HSE06 run on Cu4AuU (space group F-43m), uniaxially strained by +2.4% along [001] (remark: not the ground state) finished: DOS near EF (about ±0.2 eV) = 0.509 states/eV per atom, spin polarization near EF = 9.74 %, maximum local spin moment = 1.928 μ_B